DFT results

According to HSE, interstitial O next to interstitial O in monoclinic HfO2 [P21/c] (charge +1, spin 1/2, about C1 symmetry, nucleus: O with 1 O at 1.37 Å and 3 Hf at 2.18 to 2.35 Å, 1.37 Å from the atom with the most spin) has an oxygen-17 hyperfine interaction tensor eigenvalue closest to zero of 7.28 MHz, an intermediate-magnitude principal value of the ¹⁷O hyperfine tensor of 13.2 MHz, a principal component of A(¹⁷O) with the largest absolute value of -72.2 MHz and a core-polarization contribution to the ¹⁷O isotropic hyperfine coupling constant of 19.5 MHz.
According to HSE, an aluminum vacancy in sapphire (alumina) (charge +2, spin 3/2, about C1 symmetry, nucleus: O with 3 Al at 1.85 to 1.95 Å, 3.06 Å from the atom with the most spin) (remark: a lower, rearranged state exists; the state is in doubt) has an oxygen-17 hyperfine interaction tensor eigenvalue closest to zero of 21.9 MHz, an intermediate-magnitude principal value of the ¹⁷O hyperfine tensor of 22.0 MHz, a principal component of A(¹⁷O) with the largest absolute value of -95.2 MHz and a core-polarization contribution to the ¹⁷O isotropic hyperfine coupling constant of 32.7 MHz.
At the HSE level, scandium replacing silicon in quartz (silica) [P3_221] (charge 0, spin 1/2, about C1 symmetry, nucleus: O with 1 Si at 1.59 Å and 1 Sc at 1.91 Å, 2.94 Å from the atom with the most spin) (remark: HSE06, which gave the structure, may spread the hole too far) shows an oxygen-17 hyperfine interaction tensor eigenvalue closest to zero of 1.67 MHz, an intermediate-magnitude principal value of the ¹⁷O hyperfine tensor of 2.13 MHz, a principal component of A(¹⁷O) with the largest absolute value of -35.1 MHz and a core-polarization contribution to the ¹⁷O isotropic hyperfine coupling constant of 10.4 MHz.
At the HSE level, a vacancy–vacancy defect pair (V_Zr–V_O) in monoclinic zirconia (charge -3, spin 1/2, on the O site with 3 Zr at a mean 2.09 Å, about C1 symmetry, nucleus: O with 4 Zr at 2.12 to 2.28 Å, 4.93 Å from the atom with the most spin) shows an oxygen-17 hyperfine interaction tensor eigenvalue closest to zero of -4.70 MHz, an intermediate-magnitude principal value of the ¹⁷O hyperfine tensor of -4.86 MHz, a principal component of A(¹⁷O) with the largest absolute value of -8.03 MHz and a core-polarization contribution to the ¹⁷O isotropic hyperfine coupling constant of 0.45 MHz.
At the HSE level, nitrogen on the oxygen site in sinoite (disilicon dinitride oxide) (charge 0, spin 1/2, about Cs symmetry, nucleus: O with 2 Si at 1.62 Å, 5.19 Å from the atom with the most spin, mean of 2 alike) shows an oxygen-17 hyperfine interaction tensor eigenvalue closest to zero of -2.00 MHz, an intermediate-magnitude principal value of the ¹⁷O hyperfine tensor of -2.05 MHz, a principal component of A(¹⁷O) with the largest absolute value of -3.27 MHz and a core-polarization contribution to the ¹⁷O isotropic hyperfine coupling constant of 0.24 MHz.
At the HSE level, a fluorine–fluorine defect pair (F_i–F_i) in IGZO [P2/m] (Ga and Zn ordered in rows, charge -1, spin 1/2, about Cs symmetry, nucleus: O with 2 Zn at 1.91 to 2.04 Å and 2 Ga at 1.93 to 2.05 Å, 2.44 Å from the atom with the most spin, mean of 2 alike) (remark: this charge is never the stable one) shows an oxygen-17 hyperfine interaction tensor eigenvalue closest to zero of -1.29 MHz, an intermediate-magnitude principal value of the ¹⁷O hyperfine tensor of -1.47 MHz, a principal component of A(¹⁷O) with the largest absolute value of -28.6 MHz and a core-polarization contribution to the ¹⁷O isotropic hyperfine coupling constant of 7.26 MHz.
At the HSE level, a hydrogen–nitrogen defect pair (H_i–N_O) in anatase titanium dioxide [I4_1/amd] (charge +1, spin 1/2, about Cs symmetry, nucleus: O with 3 Ti at 1.92 to 1.99 Å, 2.61 Å from the atom with the most spin, mean of 2 alike) (remark: this charge is never the stable one) shows an oxygen-17 hyperfine interaction tensor eigenvalue closest to zero of 0.21 MHz, an intermediate-magnitude principal value of the ¹⁷O hyperfine tensor of 0.58 MHz, a principal component of A(¹⁷O) with the largest absolute value of -5.17 MHz and a core-polarization contribution to the ¹⁷O isotropic hyperfine coupling constant of 1.37 MHz.
At the HSE level, copper replacing gallium in beta-gallium oxide (charge -1, spin 1/2, on the Ga site with 6 O at a mean 2.00 Å, about C1 symmetry, nucleus: O with 2 Ga at 1.80 to 1.88 Å and 1 Cu at 2.08 Å, 2.08 Å from the atom with the most spin) shows an oxygen-17 hyperfine interaction tensor eigenvalue closest to zero of -5.56 MHz, an intermediate-magnitude principal value of the ¹⁷O hyperfine tensor of -5.65 MHz, a principal component of A(¹⁷O) with the largest absolute value of -18.1 MHz and a core-polarization contribution to the ¹⁷O isotropic hyperfine coupling constant of 2.66 MHz.
According to HSE, gallium replacing hafnium in ordered Hf0.5Zr0.5O2 [Pc] (polar orthorhombic phase, Hf and Zr in alternate (001) planes, charge -2, spin 1/2, about C1 symmetry, nucleus: O with 2 Zr at 2.11 to 2.17 Å, 1 Hf at 2.18 Å and 1 Ga at 2.28 Å, 2.28 Å from the atom with the most spin) (remark: this charge is never the stable one) has an oxygen-17 hyperfine interaction tensor eigenvalue closest to zero of -78.4 MHz, an intermediate-magnitude principal value of the ¹⁷O hyperfine tensor of -78.5 MHz, a principal component of A(¹⁷O) with the largest absolute value of -95.5 MHz and a core-polarization contribution to the ¹⁷O isotropic hyperfine coupling constant of 3.26 MHz.
At the HSE level, an yttrium vacancy in bixbyite yttrium oxide (charge -2, spin 1/2, on the Y site with 6 O at a mean 2.28 Å, about C1 symmetry, nucleus: O with 4 Y at 2.26 to 2.33 Å, 2.79 Å from the atom with the most spin) (remark: this charge is never the stable one) shows an oxygen-17 hyperfine interaction tensor eigenvalue closest to zero of 0.99 MHz, an intermediate-magnitude principal value of the ¹⁷O hyperfine tensor of 1.03 MHz, a principal component of A(¹⁷O) with the largest absolute value of -20.6 MHz and a core-polarization contribution to the ¹⁷O isotropic hyperfine coupling constant of 5.93 MHz.
At the HSE level, a vacancy–vacancy defect pair (V_Mg–V_Mg) in B1 magnesium oxide (charge -2, spin 1, about D2h symmetry, nucleus: O with 4 Mg at 2.04 to 2.11 Å, with the most spin, mean of 2 alike) shows an oxygen-17 hyperfine interaction tensor eigenvalue closest to zero of 40.0 MHz, an intermediate-magnitude principal value of the ¹⁷O hyperfine tensor of 40.1 MHz, a principal component of A(¹⁷O) with the largest absolute value of -144 MHz and a core-polarization contribution to the ¹⁷O isotropic hyperfine coupling constant of 51.2 MHz.
According to HSE, a nitrogen–fluorine defect pair (N_O–F_O) in wurtzite zinc oxide [P6_3mc] (charge +1, spin 1/2, about Cs symmetry, nucleus: O with 4 Zn at 1.97 to 1.99 Å, 3.16 Å from the atom with the most spin, mean of 2 alike) has an oxygen-17 hyperfine interaction tensor eigenvalue closest to zero of -4.18 MHz, an intermediate-magnitude principal value of the ¹⁷O hyperfine tensor of -4.24 MHz, a principal component of A(¹⁷O) with the largest absolute value of -29.2 MHz and a core-polarization contribution to the ¹⁷O isotropic hyperfine coupling constant of 7.09 MHz.
At the HSE level, an oxygen–magnesium defect pair (O_N–Mg_Si) in β-silicon nitride (charge 0, spin 1/2, on the N site with 3 Si at a mean 1.74 Å, about C1 symmetry, nucleus: O with 2 Si at 1.68 to 1.70 Å and 1 Mg at 1.96 Å, part of the defect, 3.2 Å from the atom with the most spin) shows an oxygen-17 hyperfine interaction tensor eigenvalue closest to zero of 1.10 MHz, an intermediate-magnitude principal value of the ¹⁷O hyperfine tensor of 1.73 MHz, a principal component of A(¹⁷O) with the largest absolute value of 1.88 MHz and a core-polarization contribution to the ¹⁷O isotropic hyperfine coupling constant of 0.05 MHz.
At the HSE level, an oxygen vacancy in quartz-type germanium dioxide (charge +1, spin 1/2, about C1 symmetry, nucleus: O with 2 Ge at 1.74 Å, 4.43 Å from the atom with the most spin) (remark: this charge is never the stable one) shows an oxygen-17 hyperfine interaction tensor eigenvalue closest to zero of -6.78 MHz, an intermediate-magnitude principal value of the ¹⁷O hyperfine tensor of -6.86 MHz, a principal component of A(¹⁷O) with the largest absolute value of -9.88 MHz and a core-polarization contribution to the ¹⁷O isotropic hyperfine coupling constant of 0.62 MHz.